First-principles data

* trirutile-type Ta2NiO6, (001) slab, 18.0 Å film: hybrid DFT (HSE06) net magnetic moment 0.2 μB/atom
* Fe13Si2 (space group C2/m): DFT (PBEsol) net magnetic moment 1.7 μB/atom
* CrNb2Ta2N5 (space group I4mm), (110) slab, 6.5 Å film: DFT (r2SCAN) (remark: not the ground state) net magnetic moment 0.3 μB/atom
* La3Cu2Sn2 (space group Immm), (100) surface, 8.8 Å film: hybrid DFT (HSE06) net magnetic moment 0.2 μB/atom
* Mn2Ni3 (space group C2/m): DFT (PBEsol) (remark: doubtful) net magnetic moment 0.3 μB/atom
* VPt2S4Te2 (space group C2/m), sheet, 2 layers: MS0 net magnetic moment 0.1 μB/atom
* Mn2B (space group I4/mcm), (100) slab, 5.0 Å film: DFT-LDA (remark: doubtful) net magnetic moment 0.8 μB/atom
* Ni7Pd5 (space group C2/m): DFT (r2SCAN) net magnetic moment 0.6 μB/atom
* InCo2Y (space group Pmma): HISS net magnetic moment 0.9 μB/atom
* L21 SnMnNi2, (110) slab, 6.3 Å film: DFT (PBEsol) net magnetic moment 1.1 μB/atom
* MnPSe4 (space group C2/m), 2D sheet, 2 layers: GAM net magnetic moment 0.4 μB/atom
* VAgSrTe3 (space group P2_1/m), (100) slab, 7.6 Å film: mBEEF net magnetic moment 0.3 μB/atom